| crystal | symmetry | case | method | remark | result |
|---|---|---|---|---|---|
| Sc3ZnAl7Ge | P-1 | (2 -2 1)-oriented surface | DFT (r2SCAN) | - | surface energy γ 1.2 J/m² |
| Ba10Ru6O31 | P31m | temperature: 300 | Boltzmann equation in r2SCAN | without scattering by spins | BTE-calculated mean phonon thermal conductivity κph at 300 K using the r²SCAN functional 1.03 W/(m K); r2SCAN BTE phonon thermal conductivity κph in the direction of poorest heat conduction at 300 K 1.03 W/(m K); max/min LTC anisotropy at 300 K (DFT-r2SCAN + BTE) 1.00 |
| SbS | P-3m1 | - | rev-vdW-DF2 | - | crystallographic density Dx 5.00 g/cm^3; energy relative to competing phases 51 meV per atom; total density of states (TDOS) at EF 0.07 per eV per atom |
| CuSF | P-1 | - | DFT (r2SCAN) | - | ⟨ε2^inter⟩ (λ = 800–2500 nm) 16.7; average C_abs/V of a small sphere in water (λ = 700–1350 nm) 18.8 μm² per μm³; average C_abs/V of a small sphere in water (λ = 400–700 nm) 25.4 μm² per μm³ |
| Ta3NbO6F6 | Pm | - | DFT (r2SCAN) | - | maximum on-site magnetic moment 0.36 μ_B; Js 0.00 T; absolute value of the spin polarization at EF 0.00 %; energetic preference for ferromagnetism over the lowest-lying alternative ordering -34.9 meV per magnetic atom |
| beta-HfMo2O8 | - | - | hybrid DFT (HSE06) | - | theoretical Eg^dir 4.45 eV |
| NbGaSi | Fdd2 | - | DFT (r2SCAN) | - | modulus of elasticity in shear 109 GPa; elastic modulus (E) 266 GPa |
| Li2S | P63/mmc | - | hybrid DFT (HSE06) | - | theoretical electronic band gap 4.1 eV |